Simulation summary

Compound & Symmetry & Case & Theory & Remark & Change in the work of rigid separation from the pure host value, per selenium atom [eV] & Maximum traction under rigid separation (estimated at the r2SCAN peak-traction opening) [GPa] & Relative change in cohesive strength vs. the pure crystal (estimated at the r2SCAN peak-stress separation) [%] \\
\hline
Cu & Fm-3m, no. 225 & cleavage along a (100) plane doped with Se at Cu sites, 3.92 Se per nm² or 1 per 4 primitive cells of the plane, neutral cell, cut between atomic planes 1.79 Å apart & r2SCAN+rVV10 on r2SCAN geometries & not checked against measurements & -1.61 & 18.1 & -28.2 \\